infinite-layer NiLaO2 / r2SCAN+U / bulk modulus B: 155 GPa
ordered CdGe0.5Si0.5As2 [I-4, no. 82] / DFT-HSE06 / theoretical band gap: 1.01 eV
TiMo2C2 [R-3m] / DFT-r2SCAN / line resistivity at 8 nm linewidth and 300 K (square cross-section, r2SCAN): 30.7 micro-ohm cm
In6Au3Cs [R-3m, no. 166] / DFT-r2SCAN / net magnetization: 0.00 μ_B/atom
bismuth pyrotitanate [Cc, no. 9], (110) slab / DFT-r2SCAN / surface formation energy: 0.85 J/m²
NaLiN2 [Pnma] / DFT-r2SCAN / maximum local moment m_max: 0.33 μ_B / magnetization: 0.00 T / E(lowest non-FM order) − E(FM): -109 meV per magnetic atom
Bi6Mg5CaBa3 [Cm, no. 8] / DFT-r2SCAN / net magnetization: 0.00 μ_B/atom
TiZn2GeN4 [Pc, no. 7], (010) slab / DFT-r2SCAN / ionization energy: 5.74 eV